DFT results

formula	symmetry	system	functional	remark	result
hydroxylated anatase TiO2(001), with 4.7 terminal OH per nm²	-	O atom (in C9H21O3Ti; bonded to C and Ti; accepting an H bond from O; one of 3 alike) of the adsorbed product of the step O-H* + Ti(OiPr)4 → O-Ti(OiPr)3* + iPrOH, coverage 0.78 per nm²	r2SCAN on r2SCAN+rVV10 geometries	the real surface's full reconstruction is left out; the product may have lower forms	ground-state q_Bader(O) -1.17 e; q_Bader(O) with the core hole (hole charge included) -0.71 e; extra electrons in the adsorbate's Bader volumes with the core hole relative to the ground state (overestimate of charge transfer) 0.19; initial-state O 1s CLS range over like atoms (max − min) 0.24 eV
bare monoclinic ZrO2(-111)	-	O atom (bonded to C; one of 3 alike) of intact adsorbed Mo(CO)6, coverage 0.75 per nm²	r2SCAN on r2SCAN+rVV10 geometries	-	ground-state q_Bader(O) -1.16 e; q_Bader(O) with the core hole (hole charge included) -0.69 e; extra electrons in the adsorbate's Bader volumes with the core hole relative to the ground state (overestimate of charge transfer) 0.14; initial-state O 1s CLS range over like atoms (max − min) 0.53 eV
bare α-Al2O3(0001)	-	surface O atom (bonded to 5 Al; 2.1 Å below the adsorbate-free surface's top heavy atom; one of 3 alike) beside the adsorbed product of the step SiMe2(NMe2)2 → SiMe2(NMe2)* + NMe2*, coverage 0.73 per nm²	r2SCAN on r2SCAN+rVV10 geometries	the product may have lower forms	ground-state q_Bader(O) -1.70 e; q_Bader(O) with the core hole (hole charge included) -0.99 e; initial-state O 1s CLS range over like atoms (max − min) 0.30 eV
monoclinic hafnium dioxide	P2_1/c, No. 14	F interstitial paired with Al on the Hf site, charge state -2, at the O site coordinated by 3 Hf at 2.04–2.14 Å	r2SCAN	-	Bader partial charge q on one oxygen atom lying 1.6 Å from the defect center -1.28 e; Bader partial charge q on one hafnium atom lying 1.9 Å from the defect center 2.66 e; Bader partial charge q on one oxygen atom lying 2.0 Å from the defect center -1.47 e; Bader partial charge q on one hafnium atom lying 2.1 Å from the defect center 2.65 e; Bader partial charge q on one oxygen atom lying 2.1 Å from the defect center -1.41 e; Bader partial charge q on one oxygen atom lying 2.6 Å from the defect center -1.39 e
amorphous InGaZnO4 with 6.9 OH groups/nm²	-	surface O atom (bonded to Ga and 2 Zn; accepting an H bond from O; 2.9 Å below the adsorbate-free surface's top heavy atom) beside intact adsorbed SiMe2(NMe2)2, areal coverage of 0.86 per square nanometer	r2SCAN on r2SCAN+rVV10 geometries	one small patch, and a learned potential made the glass; the surface is metastable, as it has a lower form; a bond of the surface opens	ground-state q_Bader(O) -1.28 e; q_Bader(O) with the core hole (hole charge included) -0.79 e
bixbyite In2O3	Ia-3	interstitial O, charge 0	r2SCAN	-	Bader partial charge q on one oxygen atom lying 0.0 Å from the defect center -0.69 e; Bader partial charge q on one oxygen atom lying 1.5 Å from the defect center -0.74 e; Bader partial charge q on one indium atom lying 2.1 Å from the defect center 1.94 e; Bader partial charge q on one indium atom lying 2.2 Å from the defect center 1.98 e; Bader partial charge q on one oxygen atom lying 2.7 Å from the defect center -1.28 e; O Bader charge (mean of 3 atoms, 2.8 Å from defect centre) -1.28 e
CH3-functionalized a-SiO2 with 4.1 Si-CH3 sites per nm²	-	O atom (in a molecule with no bond to the surface; bonded to C and Si; one of 3 alike) of intact adsorbed Si(nPr)(OMe)3, areal coverage of 0.69 per square nanometer	r2SCAN on r2SCAN+rVV10 geometries	one small patch, and a learned potential made the glass	ground-state q_Bader(O) -1.38 e; q_Bader(O) with the core hole (hole charge included) -0.77 e; extra electrons in the adsorbate's Bader volumes with the core hole relative to the ground state (overestimate of charge transfer) 0.04; initial-state O 1s CLS range over like atoms (max − min) 0.12 eV
monoclinic HfO2(010) film with W(110) top and bottom electrodes and 5.6 × 10¹⁴ cm⁻² of extra oxygen	-	O atom (bonded to 1 Hf at 2.11 Å and 3 W at 2.12 to 2.18 Å; 2.8 Å from the defect's centre; 1.2 Å outside the electrode's outer plane) at a W vacancy (in the electrode's outer plane) in a stack	r2SCAN	one small model of the interface	q_Bader(O) in the ground state -1.31 e
Cu2O	Pn-3m	N on O's site next to interstitial H, charge 0, atom: O with 4 Cu at 1.83 to 1.87 Å, 3.3 Å from the defect	r2SCAN	-	O Bader charge q (ground state) -1.11 e; Δq_Bader(O) relative to the pristine bulk -0.01 e
(0001) face of wurtzite-structure ZnO after hydroxylation, carrying 5.6 OH bridges per nm²	-	O atom (in ClMoO2; bonded to Mo) of the adsorbed product of the step O-H* + MoO2Cl2 → O-MoO2Cl* + HCl, areal coverage of 0.92 per square nanometer	r2SCAN on r2SCAN+rVV10 geometries	the slab has an unscreened polarization field; the product may have lower forms	ground-state q_Bader(O) -0.82 e
rhombohedral perovskite lanthanum aluminum oxide	-	Ge on the Al site, in the q = +1 charge state	r2SCAN	-	O Bader charge (mean of 6 atoms, 1.9 Å from defect centre) -1.46 e; La Bader charge (mean of 8 atoms, 3.3 Å from defect centre) 2.16 e; Al Bader charge (mean of 3 atoms, 3.8 Å from defect centre) 2.53 e
Si	Fd-3m	interstitial O at the intrinsic stacking fault on (111), charge 0	r2SCAN (VASP)	-	Bader charge on O at the most stable fault site -1.7 e; closest oxygen–silicon contact at the energetically preferred site inside the fault 1.610 Å; shortest O–Si bond length far from the fault 1.609 Å; V_rel (far from the fault) 12.5 Å³
HfSiO4 (hafnium(IV) silicate)	I4_1/amd, No. 141	H interstitial paired with a Si-site vacancy, in the q = -3 charge state	r2SCAN	-	Bader partial charge q on one oxygen atom lying 3.7 Å from the defect center -1.49 e; Bader partial charge q on one hafnium atom lying 3.8 Å from the defect center 2.67 e
rutile tin(IV) oxide	-	Zn on the Sn site paired with N on the O site, charge +3, atom: O with 1 N at 1.28 Å and 2 Sn at 2.35 to 2.40 Å, 1.3 Å from the defect	r2SCAN	-	O Bader charge q (ground state) -0.70 e; Δq_Bader(O) relative to the pristine bulk 0.59 e
AlN(10-10), with one OH on each top Al and one H on each top N	-	surface O atom (bonded to Al, and to Mo of the adsorbate; level with the adsorbate-free surface's top heavy atom) beside the adsorbed product of the step O-H* + MoO2Cl2 → O-MoO2Cl* + HCl, coverage 1.08 per nm²	r2SCAN on r2SCAN+rVV10 geometries	the surface is metastable, as it has a lower form; the product may have lower forms	ground-state q_Bader(O) -1.30 e; q_Bader(O) with the core hole (hole charge included) -0.79 e
tetragonal tin(II) oxide	-	Sn-site vacancy, charge -2, atom: O with 3 Sn at 2.09 to 2.12 Å, 2.5 Å from the defect	r2SCAN	-	O Bader charge q (ground state) -1.28 e; Δq_Bader(O) relative to the pristine bulk 0.04 e